Simulation summary

CrBr3 in R-3, sheet, 3 layers; GGA-PBE; magnetic moment per atom 0.8 μB per atom
MnFe2Co2 in Immm, orthorhombic; r2SCAN+rVV10; magnetic moment per atom 2.4 μB per atom
bcc iron in Im-3m, cubic; DFT-LDA; magnetic moment per atom 2.2 μB per atom [observed: saturation moment per atom 2.22 μB (bulk)]
Ba2ZrRuO6 in P4/mmm, tetragonal; DFT-LDA; magnetic moment per atom 0.1 μB per atom
Fe6CoPtPd2Ni2 in Cm, monoclinic; GGA-PBEsol; magnetic moment per atom 1.7 μB per atom
FeGa3 in P42/mnm, (001) surface, 9.7 Å film; SCAN (remark: doubtful: the cells may be in different spin or electronic states, so their differences needn't come from the stated change); magnetic moment per atom 0.4 μB per atom
TiGaCl6 in R3, sheet, 2 layers; r²SCAN; magnetic moment per atom 0.1 μB per atom
CoPdNi in P3m1, trigonal; r²SCAN; magnetic moment per atom 1.0 μB per atom